With PBE+D3(BJ), we obtain for Ba3Pb2 [P43212] (remark: doubtful: the gap is so narrow that the bands may be inverted) a mean electron mass of 0.42 m_e.
With DFT (LDA), we obtain for YSc2In3N6 [No. 8] a mean electron mass of 0.20 m_e.
Calculations on Pb2TiSnO6 [No. 25] (-0.75% equibiaxial strain in (001)) with DFT-PBEsol yield a mean electron mass of 0.62 m_e.
Calculations on GeSi2O6 [C222] (at 12 GPa) with DFT (LDA) yield a mean electron mass of 0.90 m_e.
Calculations on SnGeS4 [P-3m1] with r2SCAN+rVV10 yield a mean electron mass of 0.40 m_e.
With DFT-PBE, we obtain for PbZrO3 [Amm2] (-0.8% uniaxial strain along [100]) a mean electron mass of 0.36 m_e.
Calculations on AsCuS2 [No. 156] with DFT-PBE (remark: doubtful) yield a mean electron mass of 0.15 m_e.
With PBE+D3(BJ), we obtain for Mg2HgSeTe2 [No. 156] a mean electron mass of 0.09 m_e.
With SCAN, we obtain for Li2TaNbO6 [No. 5] (-1% equibiaxial strain in (100)) a mean electron mass of 1.57 m_e.
Calculations on an atomically thin sheet of PbTiBr6 (uniaxial strain of +3.2% parallel to the shortest primitive vector) with GLLB-SC (remark: doubtful) yield a mean electron mass of 3.21 m_e.
With DFT (LDA), we obtain for wurtzite BP a mean electron mass of 0.33 m_e. As measured, BP (zincblende, F-43m) has an electron mass of 0.67 m_e (300 K).
With DFT (r2SCAN), we obtain for HfZrO4 [Pc] (at 3 GPa) a mean electron mass of 1.50 m_e.
With DFT-PBEsol, we obtain for SiSn [No. 156] (-1.5% equibiaxial strain in (0001), other strain components zero) (remark: doubtful: the gap is so narrow that the bands may be inverted) a mean electron mass of 0.17 m_e.
Calculations on cinnabar-type HgO with PBE+D3(BJ) yield a mean electron mass of 1.87 m_e.
With PBEsol+D3(BJ), we obtain for Ga3AlO6 [No. 8] (uniaxial strain ε = +2% along [010]) a mean electron mass of 0.27 m_e.
With DFT-PBE, we obtain for La3Si2N3O4 [Immm] a mean electron mass of 0.49 m_e.
With MS2, we obtain for HfSi3C4 [No. 115] a mean electron mass of 0.39 m_e.
Calculations on thenardite (Na2SO4) [Fddd] (-1.5% biaxial strain in the (001) plane) with rSCAN yield a mean electron mass of 0.53 m_e.
Calculations on LaAsIn2O6 [No. 164] with DFT-PBEsol yield a mean electron mass of 1.10 m_e.
With DFT-PBE, we obtain for SrBi2O6 [No. 162] a mean electron mass of 0.39 m_e.
With mBJ, we obtain for Pb2HfTiO6 [No. 99] (remark: doubtful) a mean electron mass of 1.12 m_e.
With DFT-PBEsol, we obtain for KYHf2O6 [Amm2] (remark: doubtful) a mean electron mass of 1.26 m_e.
Calculations on Sr2ZrTiO6 [No. 38] (keeping the Ba2ZrTiO6 lattice) with DFT-PBEsol (remark: doubtful) yield a mean electron mass of 0.84 m_e.
Calculations on InAl2GaPAs3 [No. 6] with DFT-PBE yield a mean electron mass of 0.07 m_e.
With DFT (LDA), we obtain for Mo2SeTe3 [No. 156] a mean electron mass of 0.45 m_e.
Calculations on Sc2In2AlN5 [No. 12] (uniaxial strain ε = +0.75% along [010]) with DFT-PBE yield a mean electron mass of 0.53 m_e.
Calculations on WAs2O7 [No. 14] (+2.4% equibiaxial strain in (010)) with DFT (LDA) yield a mean electron mass of 1.07 m_e.
Calculations on MgCdZnO3 [P3m1] with DFT-PBE yield a mean electron mass of 0.21 m_e.
With rev-vdW-DF2, we obtain for beta-Hg2MoO4 [P21/c] (+1.6% uniaxial strain along [001]) (remark: doubtful) a mean electron mass of 1.36 m_e.
With GLLB-SC, we obtain for GaAl2P3 [No. 9] (+3.6% equibiaxial strain in (010)) (remark: doubtful) a mean electron mass of 0.36 m_e.
With DFT-PBEsol, we obtain for La2O2Se [P-3m1] (+2% uniaxial strain along [0001], other dimensions held) (remark: doubtful) a mean electron mass of 0.79 m_e.
With DFT-PBE, we obtain for alpha-Ge3N4 (uniaxial strain ε = -1% along [0001]) a mean electron mass of 0.24 m_e.